* Sc₂Cu₂Ga₃ (space group Cmcm, No. 63): r2SCAN NN Ga–Ga separation 2.40 Å, Cu–Ga nearest-neighbor distance 2.41 Å, Sc–Ga nearest-neighbor distance 2.85 Å
* Zr₄CuAl (space group I422, No. 97): r2SCAN Cu–Al nearest-neighbor distance 2.44 Å, Zr–Cu nearest-neighbor distance 2.92 Å
* C₈H₁₅Cl₃HgN₂ (space group Cc, No. 9): r²SCAN+rVV10 H–C nearest-neighbor distance 1.08 Å, N–C nearest-neighbor distance 1.33 Å, Hg–Cl nearest-neighbor distance 2.44 Å
* HgSn₂Bi₂ (space group C2/m, No. 12): r²SCAN+rVV10 Sn–Bi nearest-neighbor distance 3.07 Å, Hg–Sn nearest-neighbor distance 3.09 Å
* ScGa (space group P4/mmm, No. 123): r2SCAN Sc–Ga nearest-neighbor distance 2.93 Å
* Ca4AlSn3 (space group I4/mcm): r2SCAN Al–Sn nearest-neighbor distance 2.92 Å, NN Sn–Sn separation 3.01 Å, Ca–Sn nearest-neighbor distance 3.18 Å
* CaNiCuGe₂ (space group I4̄m2, No. 119): r2SCAN Cu–Ge nearest-neighbor distance 2.38 Å, Ni–Ge nearest-neighbor distance 2.38 Å, Ca–Ge nearest-neighbor distance 3.17 Å
* LaAu₂Ga₃ (space group P6/mmm, No. 191): r2SCAN Au–Ga nearest-neighbor distance 2.72 Å, La–Au nearest-neighbor distance 3.23 Å